First-principles data

- BBrO3Pb2 [P321], calculated at 300 K: r²SCAN heat-capacity-weighted phonon–phonon linewidth in per cent of frequency 3.8
- BaO3 [Aea2], at 300 K: r²SCAN heat-capacity-weighted phonon–phonon linewidth in per cent of frequency 5.0
- lithium metaborate dihydrate (LiB(OH)4) [Pbca], calculated at 300 K: r²SCAN heat-capacity-weighted phonon–phonon linewidth in per cent of frequency 2.5
- K2MoO8PSm [Ibca], calculated at 300 K: r²SCAN heat-capacity-weighted phonon–phonon linewidth in per cent of frequency 5.9